H abstraction from the dmbd ligand, Ru(dmbd)(CO)$_{3}$* → Ru(CH$_{3}$C(CH)C(CH$_{2}$)CH$_{3}$)(CO)$_{3}$* + H*, on CO-covered Ru(10$\bar{1}$5) (5.9 nm⁻²), 1.69 nm² cell, dmbd: 2,3-dimethylbutadiene; RPBE//rev-vdW-DF2; activation energy (E$_{a}$) relative to the adsorbed reactant state: 0.71 eV
reaction Al(CH3CH(CH2)CH3)3* → Al(CH3CH(CH2)CH3)2* + CH3CH(CH2)CH3* on Al-terminated θ-CuAl2(001) precovered with 7.1 Cl per nm², simulation cell of 1.83 nm² in the surface plane; optB88-vdW//rev-vdW-DF2 (remark: the same calculation in rev-vdW-DF2 missed its lab check on clean surfaces' barriers; the surface itself rearranges; it may split as it lands; the layer rearranges into a higher form than its reference, and a lower one may exist); activation energy (E$_{a}$) relative to the adsorbed reactant state: 1.08 eV
reaction Al(EtCp)Cl* → Al(EtCp)* + Cl* on Al/Ru-terminated RuAl(110); rev-vdW-DF2 (remark: this method missed its lab check; an adsorbate's ring lies on the surface, and has nearly left its metal); activation energy (E$_{a}$) relative to the adsorbed reactant state: 0.46 eV
surface reaction Al(C$_{2}$H$_{5}$)$_{3}$Cl_ads → Al(C$_{2}$H$_{5}$)$_{2}$Cl_ads + C$_{2}$H$_{5}$_ads on NiAl(100), Al termination; optB88-vdW//rev-vdW-DF2 (remark: the same calculation in rev-vdW-DF2 missed its lab check); activation energy (E$_{a}$) relative to the adsorbed reactant state: 0.32 eV